Within DFT-r2SCAN, body-centred cubic molybdenum (110) substrate with a thin melt-quenched TaN coating (surface cell of 112 Å², layer of 45 atoms/nm², ensemble average over 2 samples) (remark: a learned potential made the layer) is found to have an average Mo–N bond length between deposited atoms and the substrate of 2.13 angstrom and an average Mo–Ta bond length between deposited atoms and the substrate of 3.02 angstrom.